Relaxed structures from a DFT study of interstitial Ni at the C core of the basal 90° Shockley partial in SiC (P63mc)

They can include metastable forms and reference structures, such as a clean host or a free molecule. Learned potentials proposed many of the starting structures, and made any amorphous part.

The defect in the dipole's cell (C448NiSi448, charge -2), relaxed in r2SCAN:
897
Lattice="19.5304 -20.1947 -1.4829 17.7455 20.1947 1.5496 0 0 12.3107" pbc="T T T"
C 19.08 -17.973 0.007
Si 20.873 -17.345 0.013
C 20.965 -15.451 0.025
C 15.679 -15.428 0.011
Si 17.449 -14.807 0.019
Si 22.756 -14.822 0.032
C 17.493 -12.915 0.029
C 22.804 -12.918 0.042
Si 15.731 -12.285 0.025
Si 21.033 -12.287 0.038
C 10.427 -10.408 0.029
C 15.738 -10.409 0.032
C 21.051 -10.394 0.044
Si 13.966 -9.791 0.03
Si 19.273 -9.768 0.04
C 8.654 -7.93 0.025
C 13.957 -7.92 0.035
C 19.261 -7.874 0.045
Si 10.43 -7.34 0.045
Si 15.717 -7.286 0.037
C 15.688 -5.414 0.038
C 31.811 -5.324 0.042
Si 12.19 -4.858 0.046
Si 6.959 -4.796 0.015
Si 28.184 -4.568 0.041
C 7.045 -2.904 0.004
C 33.729 -2.82 0.025
C 28.174 -2.597 0.017
Si 15.573 -2.255 0.048
Si 5.338 -2.23 -0.029
Si 31.961 -2.151 0.008
C 15.423 -0.364 0.028
Si 26.374 -12.304 0.054
C 26.393 -10.389 0.056
Si 24.615 -9.742 0.053
C 24.618 -7.829 0.058
C 29.971 -7.829 0.055
Si 21.031 -7.235 0.052
Si 26.402 -7.173 0.061
C 10.436 -5.49 0.065
C 20.987 -5.347 0.06
C 26.39 -5.255 0.069
Si 17.431 -4.749 0.05
Si 22.754 -4.693 0.07
C 12.189 -3.005 0.056
C 17.351 -2.861 0.052
C 22.644 -2.802 0.087
Si 10.459 -2.391 0.117
Si 20.825 -2.191 0.073
Si 26.226 -2.064 0.104
C 20.605 -0.309 0.081
Si 18.812 0.312 0.058
Si 24.045 0.366 0.138
C 25.819 -0.222 0.223
C 10.669 -0.546 0.335
C 29.633 -0.192 1.385
Si 18.225 -17.338 1.546
C 4.428 -2.859 1.511
Si 2.697 -2.211 1.504
Si 29.209 -2.04 1.528
C 13.015 -0.554 1.525
C 8.048 -0.383 1.528
C 11.583 -0.419 1.536
C 2.882 -0.314 1.473
C 34.864 -0.297 1.532
Si 4.698 0.303 1.46
Si 36.656 0.329 1.546
Si 31.404 0.381 1.48
C 4.887 2.195 1.491
C 31.577 2.273 1.53
Si 6.718 2.792 1.499
Si 33.344 2.877 1.546
Si 28.158 3.016 1.539
C 6.785 4.698 1.52
Si 8.593 5.309 1.548
C 8.617 7.234 1.548
C 12.199 9.766 1.549
Si 10.424 10.435 1.544
C 15.797 12.298 1.541
Si 17.581 12.925 1.544
Si 12.239 12.968 1.536
C 17.641 14.818 1.533
Si 14.094 15.478 1.524
Si 19.431 15.451 1.536
C 19.541 17.348 1.52
Si 17.796 17.992 1.513
C 23.631 -15.464 1.571
C 18.315 -15.446 1.557
Si 14.822 -14.782 1.551
Si 20.095 -14.815 1.565
C 14.851 -12.899 1.562
C 20.144 -12.917 1.574
C 25.474 -12.934 1.591
Si 13.085 -12.275 1.561
Si 18.377 -12.29 1.57
Si 23.701 -12.29 1.584
C 13.087 -10.409 1.569
C 18.39 -10.404 1.577
C 23.721 -10.386 1.589
Si 11.313 -9.801 1.571
Si 16.616 -9.78 1.574
Si 21.94 -9.755 1.585
Si 27.287 -9.744 1.597
C 11.31 -7.939 1.58
C 16.603 -7.896 1.581
C 21.934 -7.854 1.592
C 27.297 -7.818 1.599
Si 7.779 -7.31 1.559
Si 13.076 -7.321 1.579
Si 18.365 -7.257 1.586
Si 23.712 -7.207 1.598
Si 29.079 -7.169 1.592
C 13.068 -5.464 1.586
C 7.801 -5.442 1.558
C 18.324 -5.374 1.593
C 23.677 -5.312 1.608
C 29.094 -5.237 1.583
Si 9.569 -4.846 1.599
Si 14.822 -4.816 1.59
Si 20.08 -4.722 1.601
Si 30.924 -4.661 1.578
Si 25.455 -4.641 1.614
C 9.603 -2.984 1.638
C 14.802 -2.955 1.591
C 19.977 -2.832 1.611
C 30.999 -2.764 1.555
C 25.361 -2.746 1.639
Si 13.053 -2.41 1.586
Si 7.915 -2.276 1.555
Si 18.18 -2.218 1.602
Si 23.503 -2.153 1.632
Si 34.658 -2.191 1.559
C 17.996 -0.333 1.597
Si 16.202 0.282 1.588
Si 21.431 0.334 1.63
C 10.277 2.153 1.593
C 15.944 2.176 1.587
C 21.248 2.228 1.607
C 26.423 2.392 1.618
Si 12.218 2.658 1.585
Si 17.701 2.824 1.592
Si 22.987 2.876 1.614
C 12.19 4.609 1.565
C 17.607 4.715 1.582
C 22.917 4.765 1.594
C 28.171 4.871 1.554
Si 13.984 5.286 1.571
Si 19.372 5.36 1.586
Si 24.661 5.434 1.589
Si 29.939 5.448 1.557
C 13.972 7.208 1.561
C 19.333 7.255 1.576
C 24.64 7.309 1.579
C 29.948 7.32 1.569
Si 12.189 7.847 1.558
Si 17.548 7.867 1.57
Si 22.867 7.902 1.579
Si 28.175 7.926 1.57
C 17.545 9.762 1.559
C 22.858 9.778 1.571
Si 15.769 10.393 1.553
Si 21.09 10.404 1.563
Si 26.398 10.397 1.576
C 21.107 12.294 1.553
Si 22.882 12.911 1.558
C 22.926 14.793 1.551
C 23.218 -0.279 1.667
Si 9.801 0.286 1.691
Si 26.633 0.534 1.799
Si 28.81 0.542 2.893
C 5.443 -0.336 3.033
C 32.236 -0.267 3.028
Si 2.024 0.321 3.02
Si 7.227 0.275 3.038
C 2.204 2.213 3.034
Si 4.013 2.833 3.04
C 19.08 -17.975 3.086
Si 20.872 -17.347 3.095
C 20.965 -15.452 3.104
C 15.679 -15.429 3.088
Si 17.45 -14.808 3.096
Si 22.755 -14.823 3.112
C 17.494 -12.915 3.107
C 22.804 -12.918 3.121
Si 15.731 -12.284 3.104
Si 21.033 -12.288 3.116
Si 26.373 -12.304 3.136
C 10.427 -10.407 3.106
C 15.738 -10.408 3.112
C 21.051 -10.394 3.122
C 26.392 -10.39 3.134
Si 13.965 -9.789 3.112
Si 19.273 -9.768 3.119
Si 24.615 -9.743 3.131
C 8.653 -7.928 3.098
C 13.955 -7.917 3.123
C 19.26 -7.874 3.126
C 24.618 -7.829 3.136
C 29.971 -7.829 3.132
Si 10.425 -7.329 3.115
Si 15.716 -7.287 3.126
Si 21.031 -7.235 3.132
Si 26.402 -7.173 3.139
C 10.428 -5.474 3.131
C 15.688 -5.419 3.138
C 20.987 -5.346 3.141
C 26.39 -5.256 3.147
C 31.812 -5.325 3.119
Si 12.187 -4.854 3.127
Si 6.946 -4.795 3.087
Si 17.43 -4.75 3.137
Si 22.754 -4.693 3.15
Si 28.184 -4.568 3.119
C 12.192 -3.012 3.121
C 7.01 -2.911 3.071
C 17.348 -2.864 3.144
C 33.731 -2.82 3.102
C 28.175 -2.597 3.094
Si 15.567 -2.258 3.142
Si 5.3 -2.232 3.057
Si 31.963 -2.151 3.085
C 15.411 -0.374 3.122
Si 13.594 0.189 3.13
Si 34.021 0.343 3.067
C 13.207 2.087 3.106
C 7.55 2.161 3.067
C 18.606 2.204 3.135
C 34.191 2.235 3.084
C 29 2.399 3.063
Si 9.402 2.755 3.132
Si 14.988 2.777 3.115
Si 20.356 2.847 3.142
Si 30.754 2.938 3.072
C 9.465 4.666 3.11
C 14.91 4.675 3.111
C 20.27 4.736 3.128
C 25.54 4.836 3.129
C 30.804 4.816 3.093
Si 5.903 5.346 3.066
Si 11.283 5.261 3.103
Si 16.688 5.33 3.116
Si 22.027 5.383 3.13
Si 27.295 5.468 3.1
C 11.293 7.198 3.094
C 16.656 7.234 3.107
C 21.992 7.273 3.118
C 27.29 7.333 3.108
Si 14.866 7.843 3.101
Si 9.517 7.861 3.091
Si 20.215 7.883 3.113
Si 25.517 7.922 3.116
C 9.531 9.786 3.083
C 14.872 9.751 3.091
C 20.206 9.77 3.103
C 25.512 9.787 3.114
Si 13.097 10.403 3.086
Si 18.435 10.398 3.096
Si 23.742 10.405 3.108
C 13.123 12.317 3.076
C 18.458 12.295 3.084
C 23.75 12.284 3.1
Si 14.915 12.934 3.077
Si 20.236 12.923 3.088
C 14.972 14.831 3.066
C 20.29 14.812 3.078
Si 22.073 15.44 3.082
Si 16.772 15.459 3.068
C 16.884 17.356 3.053
C 22.642 -2.802 3.168
Si 10.464 -2.347 3.182
Si 20.822 -2.191 3.157
Si 26.227 -2.064 3.181
C 20.599 -0.309 3.168
Si 18.801 0.309 3.151
Si 24.047 0.366 3.216
C 23.862 2.261 3.158
Si 25.567 2.967 3.154
C 25.82 -0.221 3.3
Ni 11.029 -0.276 3.39
C 29.636 -0.193 4.461
Si 18.223 -17.338 4.625
C 18.314 -15.446 4.635
Si 14.822 -14.782 4.628
Si 20.093 -14.814 4.643
C 14.85 -12.898 4.64
Si 13.084 -12.274 4.639
Si 18.376 -12.29 4.648
C 13.085 -10.408 4.648
Si 11.311 -9.796 4.646
Si 7.775 -7.316 4.632
C 7.79 -5.455 4.626
C 4.41 -2.869 4.596
C 31 -2.764 4.633
Si 7.864 -2.297 4.613
Si 2.681 -2.214 4.59
Si 34.659 -2.191 4.638
Si 29.211 -2.04 4.605
C 12.766 -0.479 4.586
C 7.954 -0.409 4.561
C 2.835 -0.317 4.573
C 34.864 -0.298 4.611
Si 4.621 0.305 4.573
Si 36.656 0.328 4.628
Si 31.406 0.38 4.557
C 4.863 2.196 4.593
C 31.578 2.272 4.607
Si 12.207 2.64 4.647
Si 6.691 2.803 4.612
Si 33.345 2.876 4.623
Si 28.158 3.016 4.617
C 12.182 4.598 4.64
C 6.775 4.704 4.618
C 28.171 4.871 4.632
Si 8.587 5.306 4.648
Si 13.979 5.279 4.646
Si 29.939 5.449 4.634
C 8.615 7.232 4.635
C 13.969 7.204 4.64
C 29.948 7.321 4.647
Si 12.187 7.842 4.632
Si 17.547 7.866 4.644
Si 28.175 7.927 4.648
C 12.198 9.763 4.625
C 17.544 9.761 4.634
C 22.858 9.779 4.646
Si 10.424 10.433 4.621
Si 15.769 10.392 4.627
Si 21.09 10.404 4.64
C 15.796 12.297 4.617
C 21.105 12.293 4.63
Si 17.581 12.925 4.62
Si 22.879 12.91 4.635
Si 12.239 12.968 4.613
C 17.64 14.818 4.61
C 22.917 14.791 4.626
Si 14.095 15.478 4.601
Si 19.429 15.451 4.613
C 19.538 17.348 4.596
Si 17.793 17.991 4.589
C 17.972 19.887 4.569
C 23.626 -15.46 4.656
C 20.143 -12.916 4.652
C 25.471 -12.931 4.674
Si 23.699 -12.288 4.664
C 18.39 -10.404 4.656
C 23.72 -10.385 4.667
Si 16.616 -9.778 4.655
Si 21.94 -9.754 4.663
Si 27.288 -9.743 4.675
C 11.306 -7.932 4.653
C 16.603 -7.895 4.665
C 21.934 -7.854 4.67
C 27.297 -7.817 4.676
Si 13.067 -7.305 4.664
Si 18.365 -7.255 4.667
Si 23.712 -7.207 4.675
Si 29.08 -7.169 4.669
C 13.046 -5.442 4.679
C 18.322 -5.372 4.677
C 23.677 -5.312 4.686
C 29.095 -5.237 4.66
Si 9.551 -4.845 4.665
Si 14.791 -4.784 4.67
Si 20.077 -4.721 4.682
Si 30.924 -4.661 4.655
Si 25.455 -4.641 4.692
C 9.564 -2.987 4.69
C 14.724 -2.914 4.675
C 19.969 -2.83 4.695
C 25.362 -2.746 4.717
Si 12.95 -2.293 4.658
Si 18.167 -2.214 4.688
Si 23.505 -2.152 4.71
C 17.964 -0.33 4.694
C 23.22 -0.278 4.745
Si 16.148 0.278 4.684
Si 21.434 0.336 4.709
C 10.3 2.067 4.675
C 15.925 2.175 4.66
C 21.25 2.229 4.684
C 26.423 2.392 4.695
Si 17.689 2.82 4.666
Si 22.988 2.877 4.691
C 17.602 4.712 4.657
C 22.917 4.766 4.671
Si 19.369 5.358 4.662
Si 24.661 5.435 4.667
C 19.331 7.254 4.651
C 24.64 7.31 4.656
Si 22.867 7.903 4.655
Si 26.398 10.399 4.651
Si 9.709 0.141 4.94
Si 26.636 0.535 4.875
Si 28.813 0.542 5.968
C 6.991 -2.958 6.14
Si 5.291 -2.25 6.139
C 5.421 -0.35 6.118
C 32.236 -0.267 6.107
Si 7.198 0.237 6.085
Si 2.011 0.321 6.12
Si 34.021 0.343 6.146
C 2.197 2.214 6.123
C 29.001 2.399 6.14
Si 4.004 2.837 6.133
Si 30.755 2.938 6.149
C 14.972 14.831 6.143
Si 16.772 15.458 6.146
C 16.885 17.356 6.133
C 19.075 -17.973 6.167
Si 20.866 -17.344 6.177
C 15.678 -15.429 6.166
C 20.961 -15.449 6.183
Si 17.449 -14.807 6.174
Si 22.75 -14.818 6.193
C 17.492 -12.914 6.184
C 22.801 -12.915 6.2
Si 15.729 -12.284 6.181
Si 21.031 -12.286 6.194
Si 26.375 -12.304 6.214
C 10.426 -10.406 6.182
C 15.735 -10.407 6.19
C 21.05 -10.393 6.2
C 26.394 -10.39 6.212
Si 13.963 -9.786 6.189
Si 19.273 -9.767 6.197
Si 24.616 -9.742 6.208
C 8.651 -7.93 6.174
C 13.952 -7.912 6.199
C 19.262 -7.874 6.204
C 24.619 -7.829 6.213
C 29.972 -7.827 6.209
Si 10.423 -7.327 6.188
Si 15.71 -7.274 6.203
Si 21.032 -7.234 6.209
Si 26.403 -7.172 6.216
C 10.414 -5.472 6.202
C 15.671 -5.398 6.214
C 20.988 -5.346 6.219
C 26.391 -5.255 6.224
C 31.812 -5.324 6.196
Si 6.935 -4.826 6.158
Si 12.148 -4.797 6.204
Si 17.416 -4.74 6.213
Si 22.754 -4.692 6.227
Si 28.184 -4.568 6.196
C 12.086 -2.905 6.211
C 17.312 -2.85 6.222
C 22.643 -2.801 6.245
C 33.731 -2.82 6.18
C 28.176 -2.597 6.171
Si 15.512 -2.237 6.213
Si 20.823 -2.189 6.233
Si 31.963 -2.151 6.163
C 15.269 -0.357 6.217
C 20.6 -0.306 6.243
Si 13.381 0.224 6.163
Si 18.802 0.314 6.224
C 7.568 2.13 6.155
C 13.198 2.125 6.188
C 18.606 2.208 6.208
C 34.19 2.234 6.162
C 23.863 2.262 6.235
Si 9.457 2.697 6.227
Si 14.986 2.779 6.188
Si 20.356 2.849 6.217
Si 25.568 2.968 6.231
C 9.481 4.633 6.197
C 14.912 4.68 6.187
C 20.271 4.738 6.204
C 25.54 4.836 6.207
C 30.804 4.815 6.17
Si 11.291 5.264 6.179
Si 16.69 5.332 6.191
Si 5.898 5.352 6.154
Si 22.027 5.384 6.206
Si 27.295 5.468 6.178
C 11.294 7.2 6.172
C 16.658 7.236 6.184
C 21.992 7.274 6.194
C 27.29 7.333 6.185
Si 14.869 7.85 6.174
Si 9.518 7.864 6.171
Si 20.214 7.882 6.189
Si 25.517 7.923 6.193
C 9.532 9.787 6.162
C 14.874 9.755 6.166
C 20.205 9.769 6.178
C 25.511 9.787 6.19
Si 13.098 10.403 6.161
Si 18.434 10.397 6.172
Si 23.74 10.402 6.184
C 13.123 12.317 6.153
C 18.455 12.294 6.161
C 23.746 12.28 6.176
Si 14.916 12.934 6.153
Si 20.232 12.92 6.166
C 20.284 14.808 6.156
Si 22.064 15.432 6.161
Si 10.305 -2.337 6.285
Si 26.229 -2.064 6.258
Si 24.05 0.367 6.293
C 25.824 -0.221 6.377
C 9.662 -0.537 6.707
C 8.174 -0.549 7.435
C 29.635 -0.192 7.538
Si 31.405 0.38 7.634
Si 18.22 -17.336 7.704
C 23.626 -15.458 7.731
C 18.312 -15.444 7.713
Si 14.821 -14.782 7.706
Si 20.091 -14.812 7.721
C 14.85 -12.899 7.717
C 20.141 -12.914 7.73
C 25.47 -12.93 7.749
Si 13.084 -12.274 7.715
Si 18.375 -12.288 7.726
Si 23.699 -12.287 7.741
C 13.084 -10.408 7.723
C 18.388 -10.402 7.733
C 23.721 -10.384 7.745
Si 11.311 -9.796 7.722
Si 16.615 -9.776 7.73
Si 21.94 -9.754 7.741
C 11.304 -7.931 7.727
C 16.602 -7.891 7.737
C 21.936 -7.854 7.747
Si 7.771 -7.328 7.712
Si 13.062 -7.296 7.731
Si 18.364 -7.253 7.741
Si 29.08 -7.168 7.747
C 7.784 -5.471 7.708
C 13.032 -5.423 7.74
C 18.32 -5.368 7.749
C 29.095 -5.236 7.738
Si 14.771 -4.762 7.744
Si 30.925 -4.661 7.733
C 4.416 -2.876 7.684
C 31 -2.764 7.71
Si 7.863 -2.385 7.679
Si 2.688 -2.215 7.674
Si 34.657 -2.191 7.718
Si 29.21 -2.04 7.682
C 2.855 -0.317 7.665
C 34.86 -0.298 7.692
Si 4.656 0.303 7.665
Si 16.14 0.29 7.731
Si 36.651 0.329 7.712
C 4.877 2.197 7.673
C 15.933 2.186 7.731
C 31.577 2.272 7.684
Si 12.288 2.749 7.736
Si 6.718 2.795 7.687
Si 17.696 2.827 7.74
Si 33.344 2.877 7.7
Si 28.158 3.016 7.694
C 6.783 4.7 7.695
C 12.22 4.658 7.723
C 17.606 4.718 7.733
C 22.917 4.766 7.748
C 28.171 4.871 7.709
Si 8.599 5.296 7.725
Si 14.005 5.312 7.724
Si 19.372 5.361 7.738
Si 24.662 5.435 7.744
Si 29.939 5.448 7.712
C 8.619 7.228 7.711
C 13.981 7.224 7.718
C 19.333 7.256 7.729
C 24.64 7.31 7.734
C 29.947 7.32 7.725
Si 12.192 7.849 7.709
Si 17.55 7.869 7.721
Si 22.867 7.901 7.732
Si 28.175 7.927 7.725
C 12.199 9.767 7.702
C 17.545 9.762 7.711
C 22.856 9.777 7.723
Si 10.426 10.437 7.698
Si 15.769 10.394 7.704
Si 21.087 10.4 7.717
Si 26.398 10.398 7.728
C 15.796 12.298 7.694
C 21.1 12.288 7.707
Si 17.58 12.924 7.698
Si 22.873 12.9 7.713
Si 12.24 12.969 7.69
C 17.638 14.817 7.689
C 22.907 14.775 7.705
Si 19.428 15.449 7.694
Si 14.095 15.478 7.679
C 19.535 17.346 7.683
Si 17.79 17.99 7.673
C 17.963 19.886 7.659
Si 27.288 -9.741 7.752
C 27.297 -7.816 7.754
Si 23.713 -7.207 7.753
C 23.679 -5.312 7.762
Si 9.553 -4.887 7.757
Si 20.075 -4.719 7.756
Si 25.456 -4.64 7.769
C 9.559 -3.057 7.814
C 14.673 -2.872 7.752
C 19.965 -2.828 7.767
C 25.364 -2.746 7.794
Si 12.879 -2.265 7.761
Si 18.161 -2.209 7.754
Si 23.507 -2.151 7.786
C 12.564 -0.387 7.785
C 17.957 -0.325 7.752
C 23.223 -0.277 7.82
Si 21.438 0.337 7.782
C 10.48 2.103 7.781
C 21.25 2.231 7.76
C 26.423 2.392 7.773
Si 22.988 2.878 7.768
Si 10.681 0.21 8.01
Si 26.636 0.535 7.955
Si 28.812 0.542 9.045
C 5.587 -0.349 9.148
Si 7.472 0.216 9.062
C 19.076 -17.972 9.243
C 15.678 -15.428 9.244
Si 6.943 -4.832 9.246
C 7.013 -2.963 9.237
C 28.175 -2.597 9.249
Si 5.327 -2.244 9.211
Si 31.961 -2.151 9.242
C 32.233 -0.267 9.185
Si 2.021 0.323 9.197
Si 34.017 0.343 9.225
C 7.655 2.121 9.197
C 2.2 2.217 9.199
C 34.188 2.235 9.24
C 29 2.399 9.218
Si 4.008 2.84 9.204
Si 30.754 2.938 9.227
C 30.804 4.815 9.248
Si 5.899 5.351 9.226
Si 9.52 7.871 9.245
C 9.533 9.792 9.238
C 14.876 9.761 9.245
Si 13.099 10.406 9.24
C 13.123 12.319 9.231
C 18.455 12.294 9.24
Si 14.916 12.935 9.232
Si 20.232 12.918 9.244
C 14.972 14.831 9.222
C 20.285 14.806 9.236
Si 22.066 15.426 9.243
Si 16.772 15.458 9.225
C 16.883 17.355 9.214
Si 20.867 -17.342 9.251
C 20.961 -15.448 9.26
Si 17.448 -14.806 9.252
Si 22.751 -14.818 9.267
C 17.492 -12.913 9.262
C 22.801 -12.915 9.277
Si 15.729 -12.284 9.258
Si 21.031 -12.286 9.271
Si 26.374 -12.3 9.287
C 10.427 -10.406 9.26
C 15.735 -10.407 9.265
C 21.05 -10.393 9.277
C 26.393 -10.387 9.289
Si 13.963 -9.786 9.262
Si 19.273 -9.767 9.273
Si 24.616 -9.741 9.286
C 8.651 -7.933 9.256
C 13.951 -7.911 9.266
C 19.262 -7.874 9.278
C 24.619 -7.828 9.291
C 29.971 -7.827 9.287
Si 10.427 -7.342 9.272
Si 15.71 -7.272 9.272
Si 21.032 -7.234 9.285
Si 26.403 -7.172 9.294
C 10.424 -5.495 9.291
C 15.671 -5.393 9.277
C 20.988 -5.346 9.293
C 26.391 -5.255 9.302
C 31.812 -5.324 9.275
Si 12.159 -4.822 9.287
Si 17.418 -4.74 9.284
Si 22.755 -4.692 9.303
Si 28.184 -4.567 9.274
C 12.111 -2.942 9.306
C 17.319 -2.85 9.289
C 22.644 -2.801 9.319
C 33.729 -2.82 9.259
Si 15.527 -2.234 9.28
Si 20.824 -2.189 9.305
Si 26.228 -2.064 9.336
C 15.327 -0.349 9.269
C 20.603 -0.306 9.312
Si 13.511 0.265 9.259
Si 18.807 0.316 9.286
C 13.252 2.161 9.273
C 18.607 2.21 9.283
C 23.863 2.262 9.312
Si 9.536 2.698 9.296
Si 15.023 2.805 9.272
Si 20.357 2.85 9.294
Si 25.568 2.968 9.309
C 9.507 4.636 9.268
C 14.93 4.7 9.266
C 20.271 4.739 9.282
C 25.54 4.836 9.284
Si 11.307 5.287 9.261
Si 16.703 5.343 9.27
Si 22.028 5.384 9.284
Si 27.295 5.468 9.255
C 11.298 7.214 9.252
C 16.665 7.244 9.262
C 21.992 7.274 9.273
C 27.29 7.333 9.262
Si 14.876 7.86 9.255
Si 20.215 7.883 9.267
Si 25.517 7.922 9.27
C 20.205 9.768 9.258
C 25.511 9.786 9.268
Si 18.433 10.397 9.25
Si 23.738 10.398 9.263
C 23.742 12.272 9.254
Si 10.347 -2.388 9.378
Si 24.05 0.367 9.37
C 25.823 -0.221 9.456
C 9.96 -0.55 9.713
C 8.346 -0.519 10.505
C 29.632 -0.192 10.617
Si 2.703 -2.211 10.744
C 2.902 -0.314 10.718
Si 4.732 0.302 10.696
Si 31.403 0.381 10.712
C 4.899 2.196 10.727
Si 6.738 2.782 10.727
C 17.969 19.887 10.738
Si 18.221 -17.336 10.78
C 23.631 -15.462 10.802
C 18.313 -15.444 10.791
Si 14.821 -14.782 10.784
Si 20.092 -14.812 10.798
C 14.85 -12.899 10.795
C 20.142 -12.915 10.808
C 25.473 -12.933 10.822
Si 13.085 -12.275 10.793
Si 18.376 -12.289 10.803
Si 23.7 -12.288 10.817
C 13.086 -10.409 10.8
C 18.389 -10.403 10.809
C 23.721 -10.385 10.822
Si 11.313 -9.8 10.802
Si 16.616 -9.778 10.805
Si 21.94 -9.755 10.818
Si 27.287 -9.742 10.83
C 11.308 -7.938 10.811
C 16.603 -7.894 10.808
C 21.935 -7.854 10.824
C 27.297 -7.816 10.832
Si 7.774 -7.324 10.794
Si 13.071 -7.313 10.807
Si 18.365 -7.255 10.816
Si 23.712 -7.207 10.83
Si 29.08 -7.168 10.825
C 7.794 -5.464 10.794
C 13.053 -5.45 10.811
C 18.323 -5.371 10.82
C 23.678 -5.312 10.84
C 29.095 -5.236 10.816
Si 9.568 -4.894 10.84
Si 14.79 -4.778 10.82
Si 20.079 -4.721 10.831
Si 30.924 -4.661 10.811
Si 25.456 -4.64 10.847
C 4.432 -2.865 10.754
C 14.722 -2.889 10.824
C 19.974 -2.83 10.839
C 30.998 -2.764 10.789
Si 7.928 -2.353 10.752
Si 12.949 -2.29 10.83
Si 18.176 -2.213 10.824
Si 34.657 -2.191 10.795
Si 29.209 -2.04 10.761
C 12.774 -0.398 10.802
C 17.987 -0.328 10.818
C 34.86 -0.297 10.769
Si 16.191 0.293 10.798
Si 36.651 0.33 10.787
C 15.943 2.187 10.816
C 21.249 2.23 10.837
C 31.576 2.272 10.763
Si 12.317 2.767 10.822
Si 17.704 2.829 10.823
Si 22.988 2.877 10.846
Si 33.343 2.877 10.779
Si 28.158 3.016 10.772
C 6.791 4.694 10.755
C 12.235 4.67 10.803
C 17.61 4.72 10.814
C 22.917 4.766 10.827
C 28.171 4.871 10.787
Si 8.599 5.313 10.781
Si 14.015 5.32 10.803
Si 19.375 5.362 10.819
Si 24.662 5.435 10.822
Si 29.939 5.448 10.789
C 8.618 7.238 10.779
C 13.985 7.229 10.795
C 19.335 7.257 10.808
C 24.64 7.31 10.812
C 29.948 7.32 10.802
Si 12.195 7.854 10.79
Si 17.551 7.87 10.802
Si 22.867 7.901 10.811
Si 28.175 7.927 10.803
C 12.2 9.77 10.781
C 17.546 9.763 10.792
C 22.856 9.776 10.803
Si 10.426 10.438 10.776
Si 15.77 10.395 10.785
Si 21.088 10.4 10.796
Si 26.397 10.395 10.808
C 15.796 12.299 10.774
C 21.101 12.288 10.786
Si 17.581 12.924 10.777
Si 22.875 12.898 10.792
Si 12.24 12.969 10.768
C 17.64 14.817 10.767
C 22.913 14.774 10.785
Si 19.429 15.449 10.772
Si 14.095 15.478 10.758
C 19.538 17.345 10.762
Si 17.793 17.991 10.752
C 9.599 -3.064 10.903
C 25.363 -2.746 10.872
Si 23.505 -2.152 10.863
C 23.221 -0.278 10.897
Si 21.435 0.336 10.858
C 10.528 2.104 10.859
C 26.423 2.392 10.851
Si 10.976 0.209 11.019
Si 26.633 0.535 11.034
Si 28.81 0.542 12.126
C 5.596 -0.34 12.215
Si 7.48 0.245 12.183
C 32.233 -0.267 12.262
Si 13.64 0.226 12.305
Si 2.036 0.323 12.253
Si 34.018 0.344 12.301
C 7.634 2.144 12.256
C 2.207 2.216 12.266
C 34.189 2.235 12.318
C 29 2.399 12.296
Si 4.018 2.835 12.266
Si 9.485 2.752 12.323
Si 30.754 2.938 12.305
C 9.491 4.669 12.316
C 14.923 4.688 12.346
C 30.804 4.815 12.326
Si 5.904 5.347 12.293
Si 11.299 5.283 12.336
Si 27.295 5.468 12.333
C 11.298 7.212 12.329
C 16.662 7.239 12.341
C 27.291 7.333 12.34
Si 9.519 7.868 12.32
Si 14.872 7.854 12.337
Si 20.215 7.883 12.347
Si 25.517 7.922 12.349
C 9.532 9.79 12.315
C 14.875 9.758 12.326
C 20.206 9.77 12.337
C 25.512 9.786 12.347
Si 13.098 10.405 12.32
Si 18.434 10.398 12.33
Si 23.74 10.4 12.342
C 13.123 12.319 12.31
C 18.457 12.295 12.319
C 23.746 12.276 12.334
Si 14.916 12.935 12.311
Si 20.235 12.921 12.322
C 14.972 14.831 12.3
C 20.291 14.809 12.313
Si 22.074 15.435 12.318
Si 16.772 15.458 12.303
C 16.882 17.355 12.29
C 13.24 2.112 12.364
C 18.61 2.207 12.365
C 23.861 2.262 12.391
Si 15.015 2.792 12.364
Si 20.359 2.848 12.374
Si 25.567 2.967 12.387
C 20.272 4.738 12.361
C 25.54 4.836 12.362
Si 16.698 5.337 12.352
Si 22.028 5.384 12.363
C 21.993 7.274 12.352
C 17.978 19.888 13.803
